glassy SiO2, one H2 molecule, at one cell's lowest site, centred 3.06 Å from the nearest atom of the undisturbed glass, closest contact H to O 2.78 Å
functional: r2SCAN on r2SCAN+rVV10 geometries
remark: not checked against measurements; a learned potential made the glass
binding energy of the dissolved species in the host (free gas as zero, negative if bound): -0.05 eV

an extra Cu atom in amorphous Al3O3N, charge +2, Fermi level at mid-gap, mean over cells' lowest sites
functional: DD-PBE0 on r2SCAN geometries
remark: not checked against measurements; a learned potential made the glass; charge or spin leaves the guest in some cells; the glass settled further in some cells
solution energy relative to a free Cu atom: -1.31 eV